Simulation summary

rev-vdW-DF2//r2SCAN+rVV10 run on HfF4(100), reaction Hf(Me2amd)2* + 2 F* → Hf vacancy + HfF2(Me2amd)2(g) (Me2amd = N,N'-dimethylacetamidinate) at a top Hf atom (originally bonded to 6 F), 1.52 nm² surface cell (remark: not checked against measurements; a state may be metastable) finished: energy cost of releasing the etch product from the surface into the gas phase = 3.31 eV